First-principles data

With r2SCAN, we obtain for SrCa2LaIr in P4/mmm a unit-cell edge length a of 5.796 Å and a unit cell dimension c of 5.521 Å.